First-principles data

La2PSe (space group R-3m, no. 166); r²SCAN+rVV10; bulk elastic modulus: 77 GPa
Ba3CeVS6 (space group R-3c); r²SCAN+rVV10; computed band gap: 0.09 eV